First-principles data

At the HSE06+D3(BJ) level, silicon diselenide (space group P-3m1) (remark: doubtful: it includes the strain energy of another functional's geometry) shows an energy relative to the C2221 phase of -84.98 meV/atom.
According to HSE, RuNi3Nb8 (space group C2/m) has a formation energy per atom of -0.08 eV/atom.
According to r²SCAN, Al2PtZn2IrMn2 (space group P-4m2) has a magnetic moment per atom of 0.95 μB per atom.
According to GGA-PBEsol, Ga2Ba3O6 (space group I4/mmm) (at 10 gigapascals) has a me* of 0.40 m_e.